Computed values

At the PET-OMAD-S (machine-learned potential) level, CaMg<sub>5</sub>La<sub>2</sub> (space group I4/mmm, No. 139) (remark: without LO-TO splitting) shows a highest optical phonon frequency at Γ of 225 cm^-1.
At the optPBE-vdW level, a neutral vacancy on the potassium sublattice (V<sub>K</sub>) in K<sub>2</sub>GeCl<sub>6</sub> (space group I4/m, No. 87) (simulation box of 36 atoms) (remark: doubtful: the moment doesn't fit the electron count, so bands are partly filled on this k-mesh) shows a net spin magnetic moment per cell of 0.586 μB and a maximum local spin moment of 0.026 μB.